DFT-HSE06 run on hexagonal UPt₂Sn in P6₃/mmc, +1.6% (0001) biaxial strain (remark: doubtful) finished: atomic volume = 22.1 Å3/atom
DFT-r2SCAN run on SiO2 in I4/m (remark: doubtful) finished: reciprocal of the direction-averaged inverse hole effective mass = 3.407 m_e
DFT-r2SCAN run on tetragonal TaAl in P4/mmm, lattice fixed to that of TaRu finished: calculated bandgap = 0.00 eV [experiment: unstrained TaAl (phase not stated): band gap = 0 eV (metallic, no gap)]
DFT-PBEsol run on orthorhombic ordered Rb₀.₅Na₂.₅As in Immm, +0.5% (010) biaxial strain finished: calculated bandgap = 0.00 eV
sX-LDA run on CsRbTeSe in P3m1 finished: calculated bandgap = 1.03 eV
vdW-DF2 run on NaAgCdSeS in P3m1, +3% uniaxial strain along [1-100], other dimensions held finished: strain-induced change in total energy = 1.608 meV atom⁻¹, axial stress under uniaxial loading (tensile positive) = 1.443 GPa
v2-sregTM run on monoclinic SnHg₂Zn₃Se₆ in C2 finished: density of states within about 0.4 eV of the Fermi energy = 0.157 states/eV per atom
DFT-HSE06 run on cubic Sr₂ZrTaO₆ in Fm-3m, lattice fixed to that of Ba₂ZrTaO₆ finished: bulk modulus = 153 GPa
DFT-HSE06 run on monoclinic NiPd₂CuSn₄ in C2/m, [001] axis strained uniaxially by +2.4% finished: atomic volume = 19.0 Å3/atom
DFT-r2SCAN run on tetragonal MnCo₃Pt₂Ni₂ in P-4m2, P = 16 GPa finished: cell length a = 3.597 Å, lattice constant c = 7.157 Å, D_calc = 13.26 g cm⁻³, average nearest-neighbor distance ⟨dNN⟩ = 2.505 Å, min. Co–1NN distance = 2.483 Å, d_max from Co to its first coordination shell = 2.593 Å
r2SCAN+D3(BJ) run on monoclinic C₄H₄N₈O₂ in P2₁/c, [001] axis strained uniaxially by -1.2% finished: me* = 4.55 m_e
DFT-PBEsol run on trigonal Ga₃B₃As₄Bi₂ in P3m1 finished: atomic volume = 20.4 Å3/atom
PET-OMAD-S (machine-learned potential) run on chalcopyrite AgInSe2 in I-42d, -0.5% biaxial strain in the (110) plane finished: strain-induced change in total energy = 0.299 meV atom⁻¹, mean biaxial stress (tension positive) = -0.353 GPa
DFT-r2SCAN run on monoclinic Hf₂ZrVMn₂Si₄ in Cm, [010] axis strained uniaxially by +2.4% finished: atomic volume = 15.3 Å3/atom
MACE-MPA-0 (machine-learned potential) run on cubic SbRuO₃ in Pm-3m finished: ΔEf = -0.67 eV/atom
DFT-r2SCAN run on trigonal InAl₃P₃As in P3m1 finished: ΔEf = -0.60 eV/atom